Simulation summary

With r²SCAN, we obtain for NiRhF$_6$ [P$\bar{3}$, #147] a computed bandgap of 0.00 eV.